Within DFT (r2SCAN), NiAl(110)/WC-type TaN(0001) CSL heterointerface (Ta-terminated TaN) with interstitial C (lowest-energy site, one solute atom per 1.51 nm², 13:20 surface unit cell match, twist angle 16.1°, TaN strain 1.5% and -0.6%) (remark: an idealized interface, with no sites tried inside the TaN) is found to have a d<sub>min</sub>(C-Ni) at the C solute of 1.95 angstrom, a d<sub>min</sub>(C-Al) at the C solute of 1.98 angstrom, a d<sub>min</sub>(C-Ta) at the C solute of 2.13 angstrom, an atoms-in-molecules (AIM) charge of the C solute atom of -1.88 e and a volume of the Voronoi polyhedron around the C solute of 9.2 Å3.